r2SCAN predicts that PtSrGeO₆ in P-31c, #163 has a magnitude of the Ge quadrupole coupling constant of 11.1 MHz, a highest ν_NQR(Ge) of 1.85 MHz, a principal component of the electric field gradient at the oxygen site of 8.89 ×10²¹ V/m², an electric field gradient asymmetry η at the oxygen nucleus of 0.34, a magnitude of the O quadrupole coupling constant of 5.50 MHz and a highest ν_NQR(O) of 1.62 MHz.

r2SCAN predicts that ZnMg₂F₆ in Pnnm, #58 has a magnitude of the Zn quadrupole coupling constant of 9.62 MHz and a highest ν_NQR(Zn) of 2.67 MHz.

r2SCAN predicts that Pu₂CrNaN₄ in Cmcm, #63 has a magnitude of the Cr quadrupole coupling constant of 28.8 MHz and a highest ν_NQR(Cr) of 14.9 MHz.

r2SCAN predicts that CaPdAl3 in I4mm has a magnitude of the Pd quadrupole coupling constant of 21.2 MHz and a highest ν_NQR(Pd) of 6.35 MHz.

r2SCAN+rVV10 predicts that MgSb in Pbca, #61 has a magnitude of the Sb quadrupole coupling constant of 462 MHz and a highest ν_NQR(Sb) of 138 MHz.

r2SCAN predicts that ZnNi₂La₂ in P4/mbm, #127 has a magnitude of the Ni quadrupole coupling constant of 20.0 MHz, a highest ν_NQR(Ni) of 10.0 MHz, a principal component of the electric field gradient at the zinc site of 2.43 ×10²¹ V/m², an electric field gradient asymmetry η at the zinc nucleus of 0.00, a magnitude of the Zn quadrupole coupling constant of 7.16 MHz and a highest ν_NQR(Zn) of 2.15 MHz.

r2SCAN predicts that Re₆Ba₂S₁₁ in R-3c, #167 has a magnitude of the Re quadrupole coupling constant of 454 MHz and a highest ν_NQR(Re) of 127 MHz.

r2SCAN predicts that CrNiIr2 in Pmmm has a magnitude of the Ni quadrupole coupling constant of 9.71 MHz and a highest ν_NQR(Ni) of 4.89 MHz.

r2SCAN+rVV10 gives ScGeTe3 in P21/m a magnitude of the Ge quadrupole coupling constant of 14.1 MHz and a highest ν_NQR(Ge) of 2.35 MHz.

r2SCAN+rVV10 gives PuSBr in Pmmn a magnitude of the Br quadrupole coupling constant of 62.1 MHz and a highest ν_NQR(Br) of 31.2 MHz.

r2SCAN predicts that Ni₅GeSb in P4/mmm, #123 has a magnitude of the Sb quadrupole coupling constant of 21.4 MHz and a highest ν_NQR(Sb) of 6.42 MHz.

r2SCAN+rVV10 gives C₁₆H₂₈N₂O₁₆S₂ in P-1, #2 a magnitude of the S quadrupole coupling constant of 2.56 MHz and a highest ν_NQR(S) of 1.37 MHz.

r2SCAN+rVV10 gives KBaPSe4 in Pnma a magnitude of the Ba quadrupole coupling constant of 34.1 MHz, a highest ν_NQR(Ba) of 17.5 MHz, a principal component of the electric field gradient at the phosphorus site of 0.73 ×10²¹ V/m² and an electric field gradient asymmetry η at the phosphorus nucleus of 0.06.

r2SCAN predicts that GaCs₃Ge₂O₇ in C2/c, #15 has a magnitude of the Ge quadrupole coupling constant of 43.6 MHz and a highest ν_NQR(Ge) of 7.12 MHz.

r2SCAN gives CaMg4In2 in P42/mnm a magnitude of the Mg quadrupole coupling constant of 4.88 MHz, a highest ν_NQR(Mg) of 1.46 MHz, a principal component of the electric field gradient at the indium site of -7.07 ×10²¹ V/m², an electric field gradient asymmetry η at the indium nucleus of 0.91, a magnitude of the In quadrupole coupling constant of 132 MHz and a highest ν_NQR(In) of 20.4 MHz.

r2SCAN predicts that BaLaCdTaO6 in Cm has a magnitude of the La quadrupole coupling constant of 50.2 MHz, a highest ν_NQR(La) of 10.6 MHz, a principal component of the electric field gradient at the cadmium site of -2.02 ×10²¹ V/m², an electric field gradient asymmetry η at the cadmium nucleus of 0.20, a principal component of the electric field gradient at the tantalum site of -3.86 ×10²¹ V/m² and an electric field gradient asymmetry η at the tantalum nucleus of 0.34.

r2SCAN+rVV10 gives C₉H₁₈Cl₂N₆OS in P-1, #2 a magnitude of the S quadrupole coupling constant of 33.6 MHz and a highest ν_NQR(S) of 19.3 MHz.

r2SCAN gives Lu3NiGa5 in P-62m a magnitude of the Ni quadrupole coupling constant of 10.3 MHz and a highest ν_NQR(Ni) of 5.14 MHz.

r2SCAN predicts that AlInZn₂Sr in I4mm, #107 has a magnitude of the Zn quadrupole coupling constant of 6.39 MHz, a highest ν_NQR(Zn) of 1.71 MHz, a principal component of the electric field gradient at the indium site of -1.72 ×10²¹ V/m², an electric field gradient asymmetry η at the indium nucleus of 0.00, a magnitude of the In quadrupole coupling constant of 32.2 MHz and a highest ν_NQR(In) of 5.36 MHz.

r2SCAN gives RuMgSi in Pnma, #62 a magnitude of the Ru quadrupole coupling constant of 84.7 MHz, a highest ν_NQR(Ru) of 25.4 MHz, a principal component of the electric field gradient at the silicon site of 3.06 ×10²¹ V/m² and an electric field gradient asymmetry η at the silicon nucleus of 0.16.

r2SCAN+rVV10 gives SnTlSbBr₆ in P4₂nm, #102 a magnitude of the Sb quadrupole coupling constant of 57.1 MHz and a highest ν_NQR(Sb) of 16.5 MHz.

r2SCAN+rVV10 gives BaCsSb in P6₃/mmc, #194 a magnitude of the Ba quadrupole coupling constant of 28.6 MHz, a highest ν_NQR(Ba) of 14.3 MHz, a principal component of the electric field gradient at the antimony site of 1.18 ×10²¹ V/m², an electric field gradient asymmetry η at the antimony nucleus of 0.00, a magnitude of the Sb quadrupole coupling constant of 15.4 MHz and a highest ν_NQR(Sb) of 4.63 MHz.

r2SCAN predicts that Ni2RuZnC in P4/mmm has a magnitude of the Ru quadrupole coupling constant of 71.2 MHz, a highest ν_NQR(Ru) of 21.3 MHz, a principal component of the electric field gradient at the zinc site of 4.33 ×10²¹ V/m², an electric field gradient asymmetry η at the zinc nucleus of 0.00, a magnitude of the Zn quadrupole coupling constant of 12.8 MHz and a highest ν_NQR(Zn) of 3.83 MHz.

r2SCAN+U+rVV10 gives C6H10BaNiO11 in Cc a magnitude of the Ni quadrupole coupling constant of 5.62 MHz and a highest ν_NQR(Ni) of 3.07 MHz.